Calculated properties

crystal  case  functional  remark  -1/-2 trap level above the valence band edge of 4H-SiC [eV]  -2/-3 trap level above the valence band edge of 4H-SiC [eV]
a Si vacancy near the interface of SiO2 on 4H-SiC(11-20)  6.8 Å into the 4H-SiC from interface 1, at a site bonded to 4 C  HISS  one site in one model; the same calculation in HSE06 missed its lab check  2.95  3.30